Benchmark for Sc3CPb (Pm-3m)

Lattice constant a: measured: 4.528 Å (cubic antiperovskite) | calculated: PBE 4.56 Å; PBEsol 4.51 Å